{"compound": "La2Pd3NiGa2", "space_group": "P3m1", "system": "neutral Ga-on-Pd antisite (site 1 of 3), 32-atom cell", "method": "PBEsol", "density of states within about 0.4 eV of the Fermi level [states/eV per atom]": 0.621}
{"compound": "triclinic K3Rb5Pd4S4Se4", "space_group": "P1", "method": "r2SCAN", "energy of formation [eV per atom]": -1.06}
{"compound": "orthorhombic Rb2Ni3S4(110) surface", "space_group": "Fmmm", "system": "t_film = 5.0 Å", "method": "r2SCAN", "ionization potential [eV]": 3.02}
{"compound": "hexagonal TiVMo2N4(11-20) surface", "space_group": "P-6m2", "system": "t_film = 7.0 Å", "method": "r2SCAN", "surface energy [J/m²]": 2.81}
{"compound": "orthorhombic Ti2WPd3Ge3", "space_group": "Amm2", "system": "neutral germanium vacancy (V(Ge)) (next to 6 Pd, 2 Ti and 1 W), simulation box of 36 atoms", "method": "HISS", "density of states within about 0.4 eV of the Fermi level [states/eV per atom]": 0.429}
{"compound": "Ta5W2", "space_group": "R-3m", "system": "neutral W-on-Ta antisite (next to 7 Ta and 1 W), 28-atom cell, W-rich", "method": "PET-OMAD-S (machine-learned potential)", "defect formation energy [eV]": -0.34}
{"compound": "Y3CuZnAg", "space_group": "I4/mmm", "method": "WC", "density of states within about 0.4 eV of the Fermi level [states/eV per atom]": 0.872}
{"compound": "monoclinic Na2LaSbTe4", "space_group": "P2/m", "system": "neutral lanthanum antisite on the antimony site (La(Sb)), simulation box of 32 atoms", "method": "HSE06", "calculated widest gap near the Fermi level [eV]": 1.871, "calculated gap between filled and empty levels [eV]": 1.871}